Calculations on Mo at the Σ27 (115)[1-10] symmetric tilt grain boundary in fcc Cu (1.0 solute atoms per nm²) with PBEsol (remark: the same calculation in r2SCAN missed its lab check; may depend on the cell's size) yield an E_seg at the most stable site (reference: most stable site in bulk Cu, negative = bound) of -0.45 eV. With r2SCAN, we obtain for Hf diffusion along the coincidence interface of Cu(111) with bcc Ta(110) (matched at 14:10 surface cells, rotated by 10.2°, Ta strained by 3.1% and -2.7%) (remark: this method missed its lab check; an idealized interface) a ΔE for moving the solute from its most stable bulk Cu site to the segregation site (negative = downhill) of -0.42 eV.